Simulation summary

an extra Cl atom in amorphous TaC (in one cell, at the highest saddle of the easiest endless path, with nearby atoms Ta 2.36, Ta 2.39, Ta 2.44, C 2.50, C 2.50, Ta 2.86, Ta 2.97 Å away, without zero-point energy) was studied in PBEsol on rescaled r2SCAN geometries (remark: not checked against measurements; a site's energy may be too low, if the glass itself settled; a most stable site has a host atom moved to another place, and a lower one may have been missed; an unconverged hop may be higher; for H in metallic glasses such barriers are mostly above the measured ones; a learned potential made the glass), where its activation barrier for diffusion equals 4.11 eV.
Within DFT (PBEsol), the band of the O-H stretch of OH bonded to two Ir (one mode per cell) at the reacting site before the step OH* → O* + H* (earlier: OH is adsorbed alone) on pristine Ir(111) slab (1.0 nm² cell) (remark: such values missed their lab check in r2SCAN+rVV10) is found to have a harmonic vibrational wavenumber ν̃ of 3488 cm⁻¹.
the dissociation of adsorbed SiH₂I₂ into adsorbed SiHI₂ and H on the Co-covered, Si-terminated CoSi₂(111) surface (5.4 Co nm⁻²) (1.12 nm² cell) was studied in harmonic transition-state theory on r2SCAN+rVV10//rev-vdW-DF2 (remark: the same calculation in rev-vdW-DF2 missed its lab check on clean surfaces' barriers; may include the slab's own magnetism; no saddle was found on the path), where its lg(k_rev/s⁻¹) at 300 °C, site-normalised, unit coverages equals 6.8 and its log10 of the reaction probability per incident gas molecule at 300 °C equals 0.0.
The band of the O-H stretch of hydrogen-bonded OH bonded to Hf (one mode per cell) at the reacting site before the step O-Hf(C5H5)(NMe2)(OH)* + H2O → O-Hf(C5H5)(OH)2* + HNMe2 (earlier: HfCp(NMe2)3 binds at O-H and loses NMe2 as HNMe2, then H2O replaces the grafted group's NMe2 with OH, releasing HNMe2) on SiO₂(101) (α-cristobalite, 4.9 single silanols/nm²) (1.6 nm² cell) was studied in r2SCAN+rVV10, where its average length of the bonds undergoing the stretching vibration equals 0.968 Å, its bond-parallel Cartesian force constant k∥ between the two bonded atoms equals 46.3 eV/Å² and its H···O hydrogen-bond length equals 2.02 Å.
Within r2SCAN meta-GGA, crystalline ZnTe (F-43m) containing 6.25 Na_Zn impurities per hundred Zn sites (1.1×10²¹ cm⁻³) (periodic array of neutral dopants, at the undoped r2SCAN+rVV10 lattice, no spin-orbit coupling) (remark: the same calculation in HSE06 missed its lab check) is found to have a band-filling shift of the absorption edge for as many holes in the rigid bands of the dopant-free host of 0.454 eV, a rigid-band optical mass of the undoped host at the same hole density of 0.543 m0 and a ħω_p (unscreened, undoped host in the RBA, equal hole density) of 1.68 eV.
Within r2SCAN ΔSCF, the complex formed by O-site N and La-site Si (N_O–Si_La) in hexagonal La₂O₃ (charge -2, on the O site with 6 La at 2.73 Å, atom: O with 1 Si at 1.76 Å and 3 La at 2.51 to 2.71 Å, 1.8 Å from the defect) (remark: such values missed their lab check) is found to have an O 1s BE shift referenced to the same crystallographic site in the pristine host of 0.29 eV, an O 1s BE shift referenced to the mean over O sites in the pristine host of 0.43 eV, an initial-state component of the oxygen 1s XPS chemical shift, referenced to the same crystallographic site in the defect-free host of 0.20 eV and a final-state contribution to the O 1s core-level shift relative to the same site in the perfect crystal of 0.09 eV.
interstitial H in the Si₂N₂O/Si(001) interface region (1.3 Å into the Si from interface 2, bonded to 2 Si at charge +1, bonded to 1 Si at charge -1) was studied in TASK (remark: one site in one model; a metastable level in HSE06; the same calculation in HSE06 missed its lab check), where its (+1/0) charge transition level above the Si VBM equals 0.72 eV and its (0/-1) charge transition level above the Si VBM equals 0.17 eV.
An O atom (bonded to 2 Ga and 1 Zn; 3.00 Å from the defect) at an O vacancy (charge 0; the missing O was bonded to 3 Ga; nearest metals Ga at 2.2 Å, Ga at 2.3 Å, Ga at 2.3 Å, Zn at 2.8 Å and Ga at 3.1 Å) in a-In–Ga–Zn–O with cation ratio In:Ga:Zn = 1:4:1 was studied in LAK on r2SCAN geometries (remark: such values missed their lab check; a learned potential made the glass; includes a lasting rearrangement of the glass), where its oxygen-17 quadrupolar coupling C_Q equals 4.72 MHz.
A Ga atom (with a share of the trapped electrons; neighbours O at 1.85 and 1.86 Å; nearest metal In at 2.76 Å; 2.73 Å from the defect) at an O vacancy (charge 0; the missing O was bonded to 1 In and 2 Zn; nearest metals Zn at 1.9 Å, Zn at 2.0 Å, Ga at 2.7 Å, In at 2.7 Å and Zn at 3.5 Å) in a-In–Ga–Zn–O with cation ratio In:Ga:Zn = 1:1:2 was studied in r2SCAN meta-GGA (remark: not checked against measurements; a learned potential made the glass; with the core hole its sign may differ), where its initial-state ΔBE(Ga 1s) vs. the Ga mean in the defect-free film equals 0.61 eV and its defect-induced initial-state shift in the Ga 1s binding energy of the same atom equals 0.61 eV.
A Cl atom (bonded to Ga of the surface) of reacted Si2Cl6 (split into Cl4Si2 (on Ga and N) and 2 × Cl (on Ga)) on clean (101̄0)-oriented GaN surface (coverage 1.01 per nm²) was studied in r2SCAN ΔSCF on r2SCAN+rVV10 geometries (remark: not checked against measurements; other products may be lower), where its ΔBE(Cl 2p3/2) vs. Cl bonded to Si in Si₂Cl₆(g) equals -3.65 eV, its Cl 2p3/2 CLS in the initial-state approximation, relative to Cl bonded to Si in isolated Si₂Cl₆ molecules equals -2.15 eV and its final-state contribution to the Cl 2p3/2 core-level shift relative to Cl bonded to Si in gas-phase Si₂Cl₆ equals -1.50 eV.
Within HSE06 ΔSCF on r2SCAN geometries, an In atom (with a share of the trapped electrons; neighbours O at 2.11, 2.14, 2.26 and 2.46 Å; nearest metal In at 2.83 Å; 1.69 Å from the defect) at an O vacancy with one H 4.6 Å away (charge -1; as H on metal; the missing O was bonded to 3 In and 1 Zn; the metals nearest to the vacant site are In at 1.7 Å, In at 2.3 Å, In at 2.5 Å, In at 2.5 Å and Zn at 3.5 Å) in amorphous In-Zn-O with In:Zn = 1:1 (remark: not checked against measurements; a learned potential made the glass; it may ionize in a larger cell; metals trap two of the electrons, and in HSE06 such forms are almost never as stable as charge +1; without the cell's charged background, about 0.2 eV higher per unit of positive charge) is found to have a XPS chemical shift ΔEb of the In 3d level relative to its mean in the defect-free film of -0.70 eV.
The complex formed by Hf-site Y and an interstitial Cu atom (Y_Hf–Cuᵢ) in monoclinic HfO₂ (space group No. 14) (charge +1, spin 1/2, about C1 symmetry, nucleus: O with 1 Cu at 1.91 Å, 2 Hf at 2.10 to 2.18 Å and 1 Y at 2.26 Å, 1.91 Å from the atom with the most spin) was studied in HSE06 hybrid DFT, where its ¹⁷O principal hyperfine coupling constant (smallest in magnitude) equals -23.1 MHz, its principal component of A(¹⁷O) with the second-largest magnitude equals -23.3 MHz, its oxygen-17 hyperfine interaction tensor eigenvalue farthest from zero equals -71.9 MHz and its core-polarization contribution to the ¹⁷O isotropic hyperfine coupling constant equals 12.9 MHz.
Within r2SCAN meta-GGA, an O atom (bonded to 1 In, 2 Ga and 1 Zn; 2.65 Å from the defect) at an O vacancy (charge 0; the missing O was bonded to 2 In and 2 Ga; nearest metals Ga at 1.8 Å, In at 1.9 Å, Ga at 2.4 Å, In at 2.6 Å and Ga at 3.4 Å) in amorphous InGaZnO₄ with a low mass density of 5.53 g cm⁻³ (remark: such values missed their lab check; a learned potential made the glass) is found to have an oxygen-17 quadrupolar coupling C_Q of 2.89 MHz and a quadrupolar asymmetry parameter ηQ of 0.89.
An O atom (bonded to 4 In; 3.05 Å from the defect) at interstitial H (charge +1; as a hydroxyl; nearest metals In at 2.4 Å, In at 2.7 Å, In at 2.8 Å, In at 2.9 Å and In at 3.7 Å) in amorphous form of In₂O₃ was studied in LAK on r2SCAN geometries (remark: such values missed their lab check; a learned potential made the glass), where its oxygen-17 quadrupolar coupling C_Q equals -3.84 MHz.
Within RPBE//rev-vdW-DF2, Al(CH3CH(CH2)CH3)2(hfac) adsorbed on Al/Cu-terminated η2-CuAl(001) (axes b < c < a) (hfac: hexafluoroacetylacetonate) (remark: the same calculation in rev-vdW-DF2 missed its lab check) is found to have an adsorbate binding energy (negative = attractive) of -0.56 eV and a formation energy relative to Al(s), CH₄(g), H₂O(g), HF(g) and H₂(g) of 15.67 eV.
The defect pair of molybdenum and off-center fluorine, each replacing one ruthenium atom, in Ru (space group No. 194) (96-site supercell, 3.43 Å apart, on lattice sites 3.79 Å apart, sharing 2 host neighbours, F beside 3 Ru) was studied in r2SCAN meta-GGA, where its relaxation volume difference ΔΩ_rel (pair minus sum of isolated defects) equals -0.1 Å^3, its largest shift in position of any host atom equals 0.05 Å, its net Bader charge of molybdenum equals 0.80 e, its shortest Mo-Ru interatomic distance equals 2.65 Å, its Mo off-site displacement equals 0.01 Å and its net Bader charge of fluorine equals -0.68 e.